[r²SCAN] hexagonal Ir₃Zn (P6₃/mmc): E_form = 0.07 eV atom⁻¹